Calculated properties

Q: What does DFT-LDA give for AlN (wurtzite), Si content 6.25% of cation sites, compensating cation vacancies 2.08% of cation sites ((0001) film at -3% biaxial strain, one quasi-random Al44Si3N48 cell, uniform polarization reversal through the layered hexagonal structure) (remark: the same calculation in r2SCAN+rVV10 missed its lab check; real films switch at far lower fields)?
A: The intrinsic coercive field from the path's steepest slope (forward) is 47.8 MV/cm and the intrinsic coercive field from the path's steepest slope (backward) is 48.1 MV/cm.

Q: What does harmonic transition-state theory on RPBE//rev-vdW-DF2 give for Rh(CH2CHCH2)(CO)2(a) → Rh(CH2CHCH2)(CO)(a) + CO(a) on oxygen-precovered rhodium (211) at 7.5 O nm⁻² (1.07 nm² cell) (remark: the layer rearranges into a higher form than its reference, and a lower one may exist; may be too fast, as any rise to the separated fragments isn't counted)?
A: The log10 of the forward rate constant in s⁻¹ (200 °C) is 11.3, the log10 of the forward rate constant in s⁻¹ (300 °C) is 11.7, the log10 of the forward rate constant in s⁻¹ (400 °C) is 12.0 and the log10 of the reaction probability per collision from the gas (300 °C, if the layer doesn't block it) is -6.7.

Q: What does r²SCAN+rVV10 give for a single NbOI2-type layer of TaOClBr placed with Cl at the top and Br at the bottom (relaxed from a polar start) (remark: not checked against measurements; it has no polar well)?
A: The valence band maximum relative to the vacuum above (at X) is -6.039 eV and the conduction band minimum relative to the vacuum above (at Y) is -4.843 eV.

Q: What does harmonic transition-state theory on RPBE//rev-vdW-DF2 give for the dissociation of adsorbed MoO2I2 into adsorbed MoO2I and I on C2H5-precovered Mo(110) (3.6 C2H5 per nm²) (1.12 nm² cell) (remark: the layer rearranges into a higher form than its reference, and a lower one may exist; no saddle, as the path falls straight to the products; may be too fast, as any rise to the separated fragments isn't counted)?
A: The log10 of the forward rate constant in s⁻¹ (200 °C) is 13.0, the log10 of the forward rate constant in s⁻¹ (300 °C) is 13.1, the log10 of the forward rate constant in s⁻¹ (400 °C) is 13.1 and the log10 of the reaction probability per collision from the gas (300 °C, if the layer doesn't block it) is 0.0.

Task: estimate the r²SCAN+rVV10 result for a neutral Mg atom on Ga's site in (2×2) reconstruction of clean GaAs(111)A (1.66 nm² cell) (remark: a carrier lies partly on the slab's underside).
Answer: Bader charge of the Mg atom (in the top atomic layer) 1.53 e, Bader charge of the Mg atom (in the third atomic layer) 1.59 e and Bader charge of the Mg atom (in the fifth atomic layer) 1.59 e

Task: estimate the HSE06 on r²SCAN geometries (VASP) result for Br solute atom at an Se lattice site near the I2 SF on (0001) of CdSe (P63mc, #186) (charge +1) (remark: not checked against measurements; uncertain by about 0.01 eV from the potential step across the fault).
Answer: segregation energy (on the site nearest the fault plane, negative if bound, from the side of the polar fault on which the guest's energy is lower) 0.021 eV and segregation energy (on the lowest site near the fault, negative if bound, from the side of the polar fault on which the guest's energy is lower) -0.003 eV

Q: What does HSE06 on r²SCAN geometries give for Ni interstitial at the perfect 1/3⟨11-20⟩(0001) screw dislocation in GaN (P63mc, #186) (Burgers vector 1/3⟨11-20⟩, line along ⟨11-20⟩, core structure: shuffle set, in the middle of a six-membered ring, one defect per 12.7 Å of line) (remark: not checked against measurements)?
A: The most stable charge state (at the core, Fermi level at mid-gap) is 1 e, the most stable charge state (in the bulk, Fermi level at mid-gap) is 1 e, the transition level above the bulk valence band (+2/+1, at the core) is 0.95 eV, the transition level above the bulk valence band (+1/0, at the core) is 2.03 eV, the transition level above the bulk valence band (+2/+1, in the bulk) is 1.29 eV and the transition level above the bulk valence band (+1/0, in the bulk) is 2.36 eV.

Task: estimate the RPBE//r²SCAN+rVV10 result for the reaction O-SnMe3* + H2O → O-SnMe2(OH)* + CH4 (co-reactant's ligand exchange; following O-H* + SnMe4 → O-SnMe3* + CH4; the grafted Sn is bonded to one O of the surface) on SiO2(101) (α-cristobalite, 4.9 single silanols/nm²) (1.63 nm² cell) (remark: not checked against measurements).
Answer: adsorption energy before reaction (negative if bound) -0.29 eV, reaction energy (from the separated reactants to the separated products) -0.86 eV, reaction energy (from the separated reactants to the adsorbed products, before desorption) -0.80 eV and desorption energy of the gaseous product -0.06 eV

Task: estimate the optB86b-vdW on r²SCAN geometries result for Nb-site Na (Na_Nb) in NbN (P-6m2, #187) (remark: not checked against measurements; a structure wasn't relaxed in its final electronic state).
Answer: solution energy (against bulk Na and bulk Nb) 3.71 eV

Task: estimate the RPBE//r²SCAN+rVV10 result for the etch step (*N)(*O)2SiF + H2O(g) → (*O)2SiF(OH) + *NH (H2O breaking the Si-N back bond) on a-Si2N2O (1.7 NH2 nm⁻², 3.4 OH nm⁻², 3.4 NH nm⁻²) (at the Si that starts bonded to F at 1.59, O at 1.62, O at 1.62 and N at 1.70 Å, whose 1.70 Å bond breaks, 1.18 nm² cell) (remark: r2SCAN+rVV10 missed its lab check on barriers; a lower path may exist; its edge-sharing tetrahedra may be unusually reactive; one patch of a glass that a learned potential made; one site of one small amorphous model; the path runs on past a lower adduct; the surface is metastable, as it has a lower form).
Answer: activation barrier (from the adsorbed state) 1.72 eV, transition-state energy (relative to the separated reactants) 1.28 eV and reverse barrier (from an intermediate) 1.18 eV

Q: What does GGA-PBEsol give for Zn-substituted SrHfO3 perovskite (1 Zn replacing Hf, 1 O vacancy, 8-f.u. cell) (lowest arrangement found, stress-free, space group P1, pseudocubic axes a ≤ b ≤ c, single domain at 0 K and fixed strain) (remark: the same calculation in r2SCAN+rVV10 missed its lab check)?
A: The lowest principal static permittivity is 23.2, the middle principal static permittivity is 27.2 and the highest principal static permittivity is 29.5.

Q: What does LC-ωPBE-D3(BJ)/SMD//B3LYP-D4 give for Si–N bond cleavage in the silicon nitride cluster model Si(NHSiH3)F2-NHSiH3 by HF with HCl in aqueous solution (3 further explicit waters, etchant at 1 mol/L, its parts already together, associative path) (remark: this method missed its lab check)?
A: The Gibbs energy of the reactant complex relative to the separated reactants (25 °C) is 28.3 kJ/mol, the Gibbs energy of the first transition state relative to the separated reactants (Si-F forms and H transfer, 25 °C) is 44.3 kJ/mol, the Gibbs energy of the first intermediate relative to the separated reactants (adduct, 25 °C) is -11.8 kJ/mol, the Gibbs energy of the second intermediate relative to the separated reactants (adduct, 25 °C) is -11.5 kJ/mol, the Gibbs energy of the second transition state relative to the separated reactants (2 H transfers, 25 °C) is 0.1 kJ/mol and the Gibbs energy of the third intermediate relative to the separated reactants (adduct, 25 °C) is -11.3 kJ/mol.

Q: What does HSE06 on r²SCAN+rVV10 geometries give for the 180° (010) wall between ferroelectric domains of Pca21 orthorhombic HfO2 (with the tetragonal pattern reversed and the polar layers in register, which is locally Pbca, strained across the polar axis by +1.5% along a and 0% along b) (remark: not checked against measurements)?
A: The wall energy is 1.1 mJ/m².

Q: What does r²SCAN+rVV10 give for polar orthorhombic (Pca21) ZrO2 with La on 6.25% of the cation sites, Sc on 6.25% of the cation sites and compensating vacancies on 3.12% of the O sites (stress-free, one quasi-random Zr28La2Sc2O62 cell, single domain, axis 1 the long one and 3 along the polarization as counted from fluorite) (remark: not checked against measurements; a more distorted form of the stress-free polar phase is lower)?
A: The piezoelectric constant e33 is -1.45 C/m², the piezoelectric constant e31 is -0.98 C/m², the piezoelectric constant e32 is -1.67 C/m², the piezoelectric constant e15 is -0.09 C/m² and the piezoelectric constant e24 is 0.64 C/m².

Q: What does optB88-vdW//rev-vdW-DF2 give for the elementary step PH2* → PH* + H* on the Al/Cu-terminated θ-CuAl2(101) surface (remark: not checked against measurements)?
A: The reaction energy (each species adsorbed separately) is -0.19 eV.

Task: estimate the HSE06 ΔSCF on r²SCAN+rVV10 geometries result for a Cl atom (bonded to Si of the surface) of reacted TiCl4 (split into Cl3Ti (on Ge and Si) and Cl (on Si)) on clean Si0.5Ge0.5(100)-p(2×2) with buckled dimers (coverage 0.82 per nm²) (remark: not checked against measurements; one random arrangement of the alloy; other products may be lower).
Answer: core-level Cl 2p3/2 binding-energy shift (relative to Cl bonded to Ti in gaseous TiCl4) -2.48 eV

Q: What does LAK on r²SCAN geometries give for a Zn atom (neighbours O at 1.90, 1.93 and 1.94 Å; H at 1.62 Å; nearest metal Zn at 3.05 Å; 1.62 Å from the defect) at an O vacancy holding two H (charge 0; as two H on metals; the missing O was bonded to 2 In, 1 Ga and 1 Zn; nearest metals Zn at 2.1 Å, In at 2.2 Å, Ga at 2.3 Å, In at 2.4 Å and In at 3.3 Å) in amorphous In-Ga-Zn oxide (In:Ga:Zn = 1:2:1) (remark: such values missed their lab check; a learned potential made the glass)?
A: The quadrupole coupling C_Q of ⁶⁷Zn is 13.6 MHz and the field-gradient asymmetry η is 0.47.

Task: estimate the BEEF-vdW on rev-vdW-DF2 geometries result for an ordered monolayer of the alcohol C12H26O (R-OH → RO* + ½ H2, R = dodecyl) on bare (110) surface of RuAl (3.99 molecules per nm², 1 per cell) (remark: this kind of calculation missed its lab check; r2SCAN+rVV10's magnetism here may be an artefact; such changes were mostly too negative).
Answer: change in work function on coating -1.86 eV

Q: What does r²SCAN give for Os on Nb's site in NbC (Fm-3m)?
A: The Bader charge of Os is 0.78 e, the magnetic moment of Os is 0 μB, the relaxation volume is -2.3 Å³ and the shortest Os-C distance is 2.15 Å.

Task: estimate the LAK with a full core hole on r²SCAN geometries result for an O atom (neighbours Ga at 1.89 Å (which has 4 O), In at 2.06 Å (4 O), In at 2.22 Å (6 O)) in reduced-density amorphous InGaZnO4 (ρ = 5.24 g cm⁻³) (defect-free, quenched sample 1, 1 eV broadening, energy scale calibrated to ZnO's measured peak) (remark: not checked against measurements; a learned potential made the glass).
Answer: peak cross-section of the O K-edge absorption (1st of 2 peaks) 1.00 Mb and peak cross-section of the O K-edge absorption (2nd of 2 peaks) 0.67 Mb

Q: What does HSE give for a Ge dangling bond with two Ge back bonds and one O back bond near the Ge(001)/GeO2 interface after H addition (0.8 Å into the Ge from interface 1) (remark: one site in one model; shallow levels aren't counted; a lower structure may be missing)?
A: The stable charge across the gap of Ge is 0.00 e.

Q: What does r²SCAN+rVV10 on rescaled r²SCAN geometries give for He at a vacancy trap on the Ni sublattice of Ni2Al3 (P-3m1, #164) (He next to 8 Al and 5 Ni) (remark: not checked against measurements; a site further from the vacancy may bind it more)?
A: The binding energy of interstitial He to the vacancy (positive if they attract, without zero-point energy) is 0.00 eV and the binding energy of interstitial He to the vacancy (positive if they attract, with zero-point energy from r2SCAN) is 0.01 eV.

Task: estimate the ωB97X-D3(BJ) result for gaseous Ti(CH3CH(CH3)O)3I.
Answer: dipole moment 4.62 D

Task: estimate the GGA-PBEsol result for a single Sb adatom at a close-packed step of W(110).
Answer: energy at the step's foot relative to the terrace -0.390 eV